DFT results

HSE06 ΔSCF on r²SCAN+rVV10 geometries predicts that a Si atom (in C2H6ClSi; bonded to 2 C and Cl, and to O of the surface) of reacted SiMe2Cl2 (split into C2H6ClSi (on O) and Cl (on Hf)) on amorphous HfO2 with 6.7 OH per nm² (coverage 0.84 per nm²) (remark: not checked against measurements; one small patch, and a learned potential made the glass; other products may be lower) has a core-level Si 2p3/2 binding-energy shift (relative to Si bonded to 2 C and 2 Cl in gaseous SiMe2Cl2) of -1.86 eV.